Calculated properties

Calculations on trigonal SrCu2GeS4 [P3_221] with DFT-r2SCAN yield a Fröhlich coupling constant α for holes of 1.11, a hole polaron stabilization energy of 30 meV and a polaron mass for holes of 1.2 m0.